- tetragonal Zr2Ta2Pt (space group I4/mmm): r²SCAN E_form -0.4 eV/atom
- orthorhombic SrPb2SiCl2 (space group Immm): optB88-vdW E_form -1.0 eV/atom
- trigonal Sn3S4Se2 (space group P3m1): LDA (remark: doubtful: it includes the strain energy of another functional's geometry) E_form -0.4 eV/atom
- C40 VSi2 (space group P6422): mBEEF E_form -0.4 eV/atom; vs measured: formation enthalpy -30 kcal/mol (298 K)
- hexagonal IrZnIn2 (space group P6_3/mmc): GGA-PBEsol E_form -0.1 eV/atom
- tetragonal SrCa2SnO (space group P4/mmm): r²SCAN E_form -1.7 eV/atom
- orthorhombic Bi2OSe2 (space group Cmc2_1): SevenNet-l3i5 (machine-learned potential) E_form -0.6 eV/atom
- orthorhombic Mo2PtCo (space group Pmm2): optPBE-vdW E_form -0.1 eV/atom
- rhombohedral CaPdGaGe (space group R3m): r²SCAN E_form -0.6 eV/atom
- monoclinic YAlHfN2 (space group C2/m): optB88-vdW (remark: doubtful: it includes the strain energy of another functional's geometry) E_form -1.4 eV/atom
- trigonal ZrTaNb2N4 (space group P3m1): MACE-MPA-0 (machine-learned potential) E_form -1.3 eV/atom
- hexagonal RbLiSe (space group P-6m2): AM05 E_form -1.1 eV/atom
- rhombohedral magnesium thioaluminate (space group R-3m): LDA E_form -1.3 eV/atom
- orthorhombic Ga4P2AsSb (space group Pmm2): r²SCAN E_form -0.4 eV/atom
- hexagonal RbCuS (space group P6_3/mmc): SCAN E_form -0.8 eV/atom
- cubic MnIrPtAl (space group F-43m): MACE-MPA-0 (machine-learned potential) E_form -0.6 eV/atom